Bi3AlO6 in R3 was studied in SevenNet-0 (machine-learned potential) (remark: doubtful: the cell is unstable against strain in DFT), where its shear modulus (VRH average) equals 15.86 GPa, its aggregate Young's modulus Y (VRH) equals 44.74 GPa, its stiffness matrix element C11 equals 149.0 GPa, its stiffness matrix element C12 equals 119.4 GPa, its stiffness matrix element C13 equals 55.25 GPa and its stiffness matrix element C33 equals 78.24 GPa.
Within MACE-MPA-0 (machine-learned potential), Nb2HfCN2 in I4mm, No. 107 is found to have a shear modulus (VRH average) of 132.8 GPa, an aggregate Young's modulus Y (VRH) of 346.6 GPa, a stiffness matrix element C11 of 498.3 GPa, a stiffness matrix element C12 of 268.3 GPa, a stiffness matrix element C13 of 157.4 GPa and a stiffness matrix element C33 of 519.7 GPa.
SnMgS3 in P1, No. 1 was studied in MACE-MPA-0 (machine-learned potential), where its shear modulus (VRH average) equals 20.90 GPa, its aggregate Young's modulus Y (VRH) equals 54.87 GPa, its Poisson's ratio ν_H in the Hill approximation equals 0.313, its speed of sound (longitudinal, polycrystalline) equals 4.677 km/s, its transverse elastic wave velocity in the polycrystal equals 2.442 km/s and its Debye temperature Θ_D from the average sound velocity equals 287.4 K.
Within GFN1-xTB (tight binding), GaAs in P63/mmc is found to have a shear modulus (VRH average) of 15.73 GPa, an aggregate Young's modulus Y (VRH) of 43.66 GPa, an energy relative to zinc blende of 255.2 meV atom⁻¹, a Poisson's ratio ν_H in the Hill approximation of 0.388, a speed of sound (longitudinal, polycrystalline) of 3.767 km/s and a transverse elastic wave velocity in the polycrystal of 1.611 km/s. In the lab, GaAs (F-43m) shows a shear modulus of 46.6 GPa, a Poisson's ratio of 0.24, a longitudinal speed of sound of 5.24 km/s and a transverse speed of sound of 3.35 km/s (300 K). In the lab, GaAs (zincblende, F-43m) shows a Young's modulus of 120 GPa.
ordered In0.5Ga0.5S in P-6m2, No. 187 was studied in PET-OMat-S+D3(BJ) (machine-learned potential), where its shear modulus (VRH average) equals 18.01 GPa, its aggregate Young's modulus Y (VRH) equals 45.48 GPa, its stiffness matrix element C11 equals 87.56 GPa, its stiffness matrix element C12 equals 26.69 GPa, its stiffness matrix element C13 equals 11.25 GPa and its stiffness matrix element C33 equals 40.24 GPa.
Bi2FeGaO6 in R3 was studied in MACE-MPA-0 (machine-learned potential), where its shear modulus (VRH average) equals 43.68 GPa, its aggregate Young's modulus Y (VRH) equals 114.0 GPa, its stiffness matrix element C11 equals 211.3 GPa, its stiffness matrix element C12 equals 108.8 GPa, its stiffness matrix element C13 equals 38.15 GPa and its stiffness matrix element C33 equals 134.1 GPa.
Within SevenNet-0 (machine-learned potential), Cu5HgSbO6 in P-31c is found to have a shear modulus (VRH average) of 20.22 GPa, an aggregate Young's modulus Y (VRH) of 57.58 GPa, a stiffness matrix element C11 of 140.7 GPa, a stiffness matrix element C12 of 116.5 GPa, a stiffness matrix element C13 of 104.7 GPa and a stiffness matrix element C33 of 210.4 GPa.
PbSnBa2O6 in P4/mmm, No. 123 was studied in SevenNet-0 (machine-learned potential), where its shear modulus (VRH average) equals 69.20 GPa, its aggregate Young's modulus Y (VRH) equals 172.3 GPa, its Poisson's ratio ν_H in the Hill approximation equals 0.245, its speed of sound (longitudinal, polycrystalline) equals 5.257 km/s, its transverse elastic wave velocity in the polycrystal equals 3.056 km/s and its Debye temperature Θ_D from the average sound velocity equals 403.9 K.
Within PET-MAD-S 1.6 (machine-learned potential), Pb3PtSe3Te in P4/mmm, No. 123 is found to have a shear modulus (VRH average) of 26.02 GPa, an aggregate Young's modulus Y (VRH) of 66.99 GPa, a stiffness matrix element C11 of 121.6 GPa, a stiffness matrix element C12 of 14.53 GPa, a stiffness matrix element C13 of 13.62 GPa and a stiffness matrix element C33 of 147.7 GPa.
ordered Ta0.25Nb0.75Sb in Fdd2, No. 43 was studied in MACE-MPA-0+D3(BJ) (machine-learned potential), where its shear modulus (VRH average) equals 73.73 GPa, its aggregate Young's modulus Y (VRH) equals 192.9 GPa, its frequency of the highest optical mode at Γ in the computed cell equals 251.0 cm⁻¹ and its configurational energy (Pmm2 ordering taken as zero) equals 4.248 meV atom⁻¹.
double perovskite ReSr2LiO6 in Fm-3m, No. 225 was studied in DFT-PBEsol, where its shear modulus (VRH average) equals 58.60 GPa, its aggregate Young's modulus Y (VRH) equals 147.9 GPa, its stiffness matrix element C11 equals 163.5 GPa, its stiffness matrix element C12 equals 73.52 GPa and its stiffness matrix element C44 equals 69.91 GPa.
W2Hf2C3 in R-3m, No. 166 was studied in PET-OMat-S (machine-learned potential), where its shear modulus (VRH average) equals 88.44 GPa, its aggregate Young's modulus Y (VRH) equals 236.0 GPa, its stiffness matrix element C11 equals 402.9 GPa, its stiffness matrix element C12 equals 157.2 GPa, its stiffness matrix element C13 equals 158.0 GPa and its stiffness matrix element C33 equals 381.9 GPa.
ilmenite-type MgGeO3 in R-3, No. 148 (using the MgTiO3 cell parameters) was studied in PET-OMat-S (machine-learned potential), where its shear modulus (VRH average) equals 78.16 GPa, its aggregate Young's modulus Y (VRH) equals 195.9 GPa, its stiffness matrix element C11 equals 285.4 GPa, its stiffness matrix element C12 equals 98.41 GPa, its stiffness matrix element C13 equals 52.96 GPa and its stiffness matrix element C33 equals 227.9 GPa.
Within SevenNet-l3i5 (machine-learned potential), ZrGeO4 in P-421m, No. 113 is found to have a shear modulus (VRH average) of 95.42 GPa, an aggregate Young's modulus Y (VRH) of 245.9 GPa, a stiffness matrix element C11 of 241.9 GPa, a stiffness matrix element C12 of 154.1 GPa, a stiffness matrix element C13 of 144.1 GPa and a stiffness matrix element C33 of 420.5 GPa.
Within SevenNet-l3i5 (machine-learned potential), AlNb2CN2 in I4mm, No. 107 is found to have a shear modulus (VRH average) of 113.1 GPa, an aggregate Young's modulus Y (VRH) of 298.0 GPa, a stiffness matrix element C11 of 375.6 GPa, a stiffness matrix element C12 of 199.4 GPa, a stiffness matrix element C13 of 199.5 GPa and a stiffness matrix element C33 of 535.6 GPa.
ordered Sc0.8In0.2N in R-3m, No. 166 was studied in PET-OMAD-S (machine-learned potential), where its shear modulus (VRH average) equals 129.4 GPa, its aggregate Young's modulus Y (VRH) equals 318.6 GPa, its stiffness matrix element C11 equals 395.7 GPa, its stiffness matrix element C12 equals 106.0 GPa, its stiffness matrix element C13 equals 97.73 GPa and its stiffness matrix element C33 equals 378.8 GPa.